r2SCAN predicts that Pd5Ag4 (I4/mmm) has a cell volume per atom of 15.9 Å³ per atom. r2SCAN predicts that monoclinic Ge2Te3 (C2/m, no. 12) has a cell volume per atom of 38.2 Å³ per atom.